Computed values

Formula & Method & Remark & Result \\
\hline
gas-phase reaction SiCl3(OSiMe3) → SiCl3 + OSiMe3 & PBE0-D3(BJ) & not checked against measurements & bond strength as the dissociation enthalpy at T = 298 K 543.9 kJ/mol; entropy of reaction, ΔS_rxn (T = 298 K, P = 1 bar) 185 J/(mol K) \\
elementary step NH* + O* → OH* + N* on RuAl(100) with Al termination & harmonic transition-state theory on rev-vdW-DF2 & this method missed its lab check on barriers; a lower minimum lies just before the saddle & log10(kf/s⁻¹) at 200 °C, per site at unit coverages 6.4; log10(kf/s⁻¹) at 300 °C, per site at unit coverages 7.5; log10(kf/s⁻¹) at 400 °C, per site at unit coverages 8.2 \\